{"compound": "fluorite ZrO2", "method": "DFT-r2SCAN", "energy relative to the Pbcn structure [meV/atom]": 14.02}
{"compound": "CO2", "space_group": "P4_2/mnm, #136", "system": "starting from the P41212 structure", "method": "DFT-r2SCAN", "remark": "doubtful: it includes the strain energy of another functional's geometry", "energy relative to the Pbcn structure [meV/atom]": -3.56}
{"compound": "rutile SnO2", "space_group": "P42/mnm", "method": "DFT-r2SCAN", "energy relative to the Pbcn structure [meV/atom]": -16.82}
{"compound": "anatase (TiO2)", "method": "RPA@r²SCAN", "energy relative to the Pbcn structure [meV/atom]": 9.51}
{"compound": "CSe2", "space_group": "P4_2/mnm, #136", "system": "P42/mnm before relaxation", "method": "DFT (LDA)", "remark": "doubtful: it relaxed to a cell whose proportions differ from the given one's by over 8%", "energy relative to the Pbcn structure [meV/atom]": 14.58}